r²SCAN predicts that Ti substituting for Hf paired with Al substituting for Zr in ordered Hf0.5Zr0.5O2 (space group Pc) (polar orthorhombic, layer-by-layer Hf/Zr ordering on (001), defect charge -1) has a q_Bader(Zr) for one atom 2.9 Å from the defect center of 2.67 e, a q_Bader(Hf) for one atom 3.0 Å from the defect center of 2.66 e, a q_Bader(O) for one atom 3.0 Å from the defect center of -1.30 e, a q_Bader(O) for one atom 3.2 Å from the defect center of -1.30 e, a q_Bader(O) for one atom 3.4 Å from the defect center of -1.39 e and a q_Bader(O) for one atom 3.7 Å from the defect center of -1.41 e.
r2SCAN on r2SCAN+rVV10 geometries gives a Zr atom (bonded to 4 N, and to 2 Si of the surface) of intact adsorbed Zr(NEtMe)4 on p(2×2) asymmetric-dimer reconstruction of clean Si(100) (areal coverage of 0.42 per square nanometer) (remark: partly dissociated, with a bond stretched by over 18%; less sure, as electrons probably drifted into a level that the hole pulls down) a Q_Bader of Zr (final state, incl. core-hole charge) of 1.98 e and a Bader electrons gained by the adsorbate upon core-hole creation (overestimates the charge transfer) of 0.67.